Calculated properties

With rSCAN, we obtain for Bi₂SSb₂Te₅ in R3m (+2% uniaxial deformation along [112̄0]) a directionally averaged hole effective mass (harmonic mean) of 0.833 m₀.

Calculations on Ti₂NbVO₈ (titanium niobium vanadium oxide) in P2/m (+1.5% biaxial strain parallel to (001)) with DFT-PBEsol yield a net magnetic moment μ of 0.17 μ_B/atom.

Calculations on D019 MoCo3 in P63/mmc with TPSS yield a calculated band gap of 0.00 eV.

With r2SCAN+D3(BJ), we obtain for C₅H₄Br₂OS₂ in C2/c (at a pressure of 3 GPa) (remark: doubtful) an effective mass of electrons of 0.94 m₀.

Calculations on WVS₄ (tungsten vanadium sulfide) in Cmm2 with vdW-DF3-opt1 yield a cell volume per atom of 17.3 Å³ per atom.

With DFT-HSE06, we obtain for As₂In₄NSb in R3m an electronic density of states near the Fermi level (within about 0.2 eV) of 0.093 states/eV per atom.

With SCAN, we obtain for MnSO4 in Cmcm (-3.6% biaxial strain in the (001) plane) a calculated band gap of 2.71 eV.

Calculations on CoIrSi (cobalt iridium silicide) in P6₃/mmc with DFT-PBEsol yield an enthalpy of formation of -0.45 eV atom⁻¹.

Calculations on Al5NPSb3 in Cm with DFT-r2SCAN yield a lattice constant a of 21.34 Å, a cell length b of 3.983 Å, a lattice parameter c of 5.488 Å, a ρ_calc of 4.014 g/cm³, an average distance from each atom to its closest neighbor of 2.307 Å and a lattice parameter β (conventional cell) of 104.8 °.

Calculations on Rh₃NiAl₆ intermetallic in Amm2 with rev-vdW-DF2 yield an electronic density of states near the Fermi level (within about 0.2 eV) of 0.447 states/eV per atom.

Calculations on CuVO₃ (copper vanadium oxide) in Im3̄ (+0.8% biaxial strain parallel to (111)) with DFT-PBEsol yield a cell volume per atom of 9.4 Å³ per atom.

Calculations on NiAl2S4 in C2/m (on the lattice of NiCr2S4) with PBEsol+DMFT yield a long-time d-shell moment in the paramagnet (maximum over sites) of 0.663 Bohr magnetons, a maximum instantaneous local moment of a d shell of 1.177 Bohr magnetons and an effective mass enhancement of 2.197.

With r2SCAN+D3(BJ), we obtain for HfZr₂PtS₈ (hafnium zirconium platinum sulfide) in P2/m an average nearest-neighbor distance at the 3-coordinate S site of 2.519 Å.

Calculations on CH₃SiNO in Pnma (+2% biaxial strain parallel to (001)) with HSE06+D3 yield a calculated direct band gap of 7.207 eV, an energy relative to the unstrained structure of 0.319 meV atom⁻¹ and a mean in-plane stress σ∥ (positive = tensile) of 0.230 GPa.

Calculations on NbIrGa5 in P4/mmm with HSE12s yield a calculated band gap of 0.00 eV.

With EAM (force field), we obtain for NiAg₄Al₅ intermetallic in P3m1 (remark: doubtful: it relaxed to a cell whose proportions differ from the given one's by over 8%) a cell volume per atom of 16.3 Å³ per atom.